First-principles data

clean GaP(110), reaction Te(C2H5)2(g) → TeC2H5* + C2H5* (dissociative adsorption; TeC2H5 goes to the Ga atom and C2H5 to the P atom) at two bonded surface atoms (bare Ga and bare P), 1.25 nm² cell / r²SCAN+rVV10 (remark: charges from the smooth valence density) / Bader partial charge q of the P reaction center in the transition state: -0.74 e / Bader partial charge q of the Ga reaction center in the transition state: 0.79 e / Bader partial charge q of the Te reaction center in the transition state: 0.04 e / Bader partial charge q of the C reaction center in the transition state: -0.10 e